Simulation summary

Calculations on a metal with a share of the trapped electrons at interstitial H (charge -1; with two electrons trapped on metals) in amorphous InGaZnO4 of low density (4.75 g/cm³) with r2SCAN ΔSCF (remark: not checked against measurements; a learned potential made the glass; without the cell's charged background, about 0.2 eV higher per unit of positive charge; some sites may ionize in a larger cell; most sites include a lasting rearrangement of the glass; most sites are probably less stable than at charge +1) yield a mean shift in Ga 2p core-electron binding energy (ΔCEBE) across 5 sites where the atom is gallium, measured from that element's average in the defect-free film of -0.74 eV, a ΔE$_{B}$(Ga 2p) relative to the Ga average in the defect-free film (minimum of 5 Ga sites) of -1.06 eV and a Ga 2p core-level binding energy shift relative to the Ga average in the defect-free film (maximum over 5 sites where the atom is Ga) of -0.52 eV.
Calculations on the nearest metal to an H on metal at an O vacancy holding one H (charge -1; with two electrons trapped on metals) in Ga$_{2}$O$_{3}$ with an amorphous structure with LAK ΔSCF on r2SCAN geometries (remark: not checked against measurements; a learned potential made the glass; without the cell's charged background, about 0.2 eV higher per unit of positive charge; some sites include a lasting rearrangement of the glass; most sites are probably less stable than at charge +1) yield a mean shift in Ga 2p core-electron binding energy (ΔCEBE) across 10 sites where the atom is gallium, measured from that element's average in the defect-free film of -0.07 eV, a ΔE$_{B}$(Ga 2p) relative to the Ga average in the defect-free film (minimum of 10 Ga sites) of -0.48 eV, a Ga 2p core-level binding energy shift relative to the Ga average in the defect-free film (maximum over 10 sites where the atom is Ga) of 0.39 eV, a ΔE$_{B}$(Ga 2p) averaged over the 3 sites with a first coordination shell of 3 O and 1 H, measured from the mean Ga value in the film without defects of -0.08 eV and a ΔE$_{B}$(Ga 2p) averaged over the 7 sites with a first coordination shell of 4 O and 1 H, measured from the mean Ga value in the film without defects of -0.06 eV.
With r2SCAN ΔSCF, we obtain for a Ga atom (neighbours O at 1.86, 1.87, 1.87 and 1.88 Å; nearest metal Ga at 2.88 Å; 2.31 Å from the defect) at an O vacancy (charge +2; the missing O was bonded to 2 Ga and 1 Zn; nearest metals Zn at 2.2 Å, Ga at 2.3 Å, Ga at 2.3 Å, Ga at 3.0 Å and Ga at 3.2 Å) in amorphous In-Ga-Zn oxide (In:Ga:Zn = 1:2:1) (remark: not checked against measurements; a learned potential made the glass; without the cell's charged background, about 0.2 eV higher per unit of positive charge) a ΔBE(Ga 2p) relative to the Ga mean in the defect-free film of 0.59 eV.
Calculations on a Ga atom (neighbours O at 1.84, 1.86, 1.86 and 1.87 Å; nearest metal In at 2.94 Å) in a-InGaZnO (In:Ga:Zn = 2:1:1) (pristine, quenched model 7) with r2SCAN ΔSCF (remark: not checked against measurements; a learned potential made the glass) yield a ΔBE(Ga 2p) relative to the Ga mean in the defect-free film of -0.14 eV.